Calculated properties

1. Ir<sub>4</sub>In<sub>3</sub>Pb<sub>3</sub> (space group P2/m): SCAN (remark: doubtful: it includes the strain energy of another functional's geometry) heat of formation 0.14 eV atom⁻¹
2. La<sub>2</sub>YBiO<sub>4</sub>Te<sub>2</sub> (space group Amm2): r2SCAN (remark: without LO-TO splitting) top zone-centre optical mode 526 cm-1
3. RbAlS2 (space group Immm): PBEsol directionally averaged hole effective mass (harmonic mean) 1.228 mₑ, median photon energy of the optical transitions 6.902 eV
4. K2CuAuCl6 (space group I4/mmm), +0.5% biaxial strain in the (001) plane: TASK (remark: doubtful: the result may owe much to the strain of another method's geometry) calculated E<sub>gap</sub> 0.54 eV